Sc2Be15Ge15N32 (space group P1) was studied in r²SCANh, where its magnetization M equals 0.00 Bohr magnetons per atom. Sr7ZrB6O18 (space group R-3) was studied in DD-r²SCANH with spin-orbit coupling, where its calculated VBM–CBM gap equals 7.74 eV. Within r²SCAN, AlTc2Ti(1 1 0) surface (space group Fm-3m) is found to have an electron work function of 4.23 eV. Tl2GdCa (space group Fm-3m) was studied in r²SCAN, where its magnetization M equals 0.00 Bohr magnetons per atom. Within PBEsol, Pd5ZnI (space group P4/mmm) is found to have a K0 of 128 GPa. Within HSE06, CuAlO3H2 (space group P2_1) is found to have a calculated VBM–CBM gap of 3.38 eV. AgCuPd2(10-11) surface (space group R-3m) was studied in r²SCAN+rVV10, where its electron work function equals 4.79 eV. Ga5As3S3(0 1 0) surface (space group Pmm2) was studied in r²SCAN+rVV10, where its γ_surf equals 0.70 J/m2. Within r²SCAN, Cs2P2S6 (space group Immm) is found to have an atomic volume of 31.6 Å3/atom. Within r²SCAN, Sc5Hf3Hg3B12N (space group P3m1) is found to have a calculated VBM–CBM gap of 0.00 eV. NaHf4Zr2Al6C9Bi2 (space group P-3m1) was studied in r²SCAN, where its enthalpy of formation equals -0.61 eV per atom. Within HSE06, NaBi7Cu7RuO8Se8 (space group Pm) is found to have a calculated VBM–CBM gap of 0.79 eV. VLaNaO4 (space group P4/nmm) was studied in HSE06, where its calculated VBM–CBM gap equals 2.92 eV. In4Mg3Se9 (space group C2) was studied in r²SCAN+rVV10, where its atomic volume equals 27.9 Å3/atom. LiMnPd14S16 (space group Cm) was studied in r²SCAN, where its atomic volume equals 17.5 Å3/atom. Within r²SCAN, Sc2Hf4Ta2C7 (space group R-3m) is found to have a K0 of 199 GPa. Within r²SCAN, the (120) surface of LaY(BO3)2 (space group Pmn21) is found to have an E_vac − E_VBM of 5.55 eV. Within HSE06, PtZn2O4 (space group Cm) is found to have a calculated direct gap Eg^dir of 2.95 eV and a bandgap calculated with spin–orbit coupling (SOC) of 2.88 eV. Within r²SCAN, B13N11 (space group C2/m) is found to have a calculated VBM–CBM gap of 0.39 eV. CoAlSi2Te6 (space group R3) was studied in r²SCAN+rVV10, where its enthalpy of formation equals -0.21 eV per atom. Within r²SCAN+rVV10, Mn2Hg29Li4Se32 (space group Cm) is found to have a highest magnetic moment on any atom of 4.25 μB, a magnetization of 0.00 T and a FM stabilisation energy against the most favourable competing order of -8 meV per magnetic atom. Within PBEsol, Hf6Sn2C (space group Fm-3m) is found to have an enthalpy of formation of -0.45 eV per atom. Within HSE06, as a correction to r²SCAN+rVV10, the (10-1) surface of Hg2InGa2AlS8 (space group C2) is found to have an ionisation energy (IE) of the most stable crystal face calculated with HSE06 of 7.44 eV and an electron affinity χ calculated with HSE06 of 4.70 eV. Within r²SCAN, Nb4N5 (space group P-4m2) is found to have a ρ of 7.65 g/cm³, an E_compound − E_competing phases of 89 meV atom⁻¹, an atomisation energy per atom of 6.69 eV per atom and a total density of states (TDOS) at EF of 0.31 per eV per atom. Within r²SCAN, Sc3MgN (space group Pm-3m) is found to have an atomic volume of 18.4 Å3/atom. Within r²SCAN+rVV10, Al16In15MoSb32 (space group P-42m) is found to have a rigidity modulus of 23 GPa and a Young's modulus (Y) of 60 GPa. Within r²SCAN, Nb8Ba5TlKO26 (space group Cm) is found to have a K0 of 62 GPa. Within HSE06, LaNd3Ga4O12 (space group Pm) (remark: 4f levels left out) is found to have a calculated VBM–CBM gap of 5.54 eV. IrIn19Bi12O48 (space group P-1) was studied in r²SCANh, where its calculated direct gap Eg^dir equals 2.34 eV, its bandgap calculated with spin–orbit coupling (SOC) equals 2.04 eV, its ρ equals 7.99 g/cm³ and its E_compound − E_competing phases equals 100 meV atom⁻¹. W7HgSi14N28 (space group P-6) was studied in the study of doping limits (r²SCAN+rVV10, against HSE06's band edges), where its n-type doping limit below the conduction band minimum equals -0.35 eV. Within HSE06, Ti2LiN3 (space group C2/m) is found to have an atomic volume of 9.2 Å3/atom. Ga3F8 (space group I4/mmm) was studied in r²SCAN, where its optical dielectric constant calculated with r2SCAN equals 1.94.